Simulation summary

ωB97M-V/C-PCM//B3LYP-D4 run on aqueous cleavage of the Ga-O bond of Ga(OH)2(H2O)-OIn(OH)2(H2O) (a cluster model of an oxide of In, Ga, Zn or Sn, such as IGZO or ITO) by HF2⁻, extra explicit waters: 3, etchant: 1 M, path: new group binds to the metal first (remark: this method missed its lab check; includes the metal's uptake of water; the metal may hold too few waters; forms with a further bridge, which can be much lower, were left out) finished: G(reactant complex) − G(separated reactants) at 25 °C = -63.4 kJ mol⁻¹, free energy of the Ga–F bond-forming transition state TS1 relative to the isolated reactants at 25 °C = -54.0 kJ mol⁻¹, relative free energy ΔG of IM1 at 25 °C (bond still intact, new ligand other than water at the metal centre, separated reactants taken as zero) = -55.9 kJ mol⁻¹, ΔG of TS2 vs. separated reactants (Ga–F formation, 25 °C) = -50.9 kJ mol⁻¹, ΔG of the second intermediate vs. separated reactants (bond intact, new ligand other than H2O on the metal, 25 °C) = -69.2 kJ mol⁻¹, ΔG of the product complex vs. separated reactants (25 °C) = -60.7 kJ mol⁻¹